Task: estimate the r²SCAN+rVV10 result for P21 HfZrO4(001) [ferroelectric hafnia (100)] on top of Fm-3m BaS(100).
Answer: interface separation energy 0.906 J/m^2, shortest interatomic distance across the interface 2.42 Å and interfacial dipole energy 1.88 eV

Task: estimate the DFT-r2SCAN result for HfTaRe2 [Fm-3m] (partner: sapphire(0001), face: (0 0 1)).
Answer: Wad on α-Al2O3(0001) (r2SCAN) 1.62 J/m^2

Task: estimate the r²SCAN+rVV10 with HSE06 band edges result for an I-42m Cu2CdGeTe4(001)/Fm-3m MgO(100) stack.
Answer: ΔEv (Cu2CdGeTe4 relative to MgO) 2.04 eV and ΔEc (Cu2CdGeTe4 relative to MgO) -4.13 eV

Task: estimate the r²SCAN+rVV10 with HSE06 band edges result for R-3c AlF3(10-14) on P-4m2 InGaP2(100) [zincblende (110)].
Answer: ΔEv (AlF3 relative to InGaP2) -6.78 eV and ΔEc (AlF3 relative to InGaP2) 2.19 eV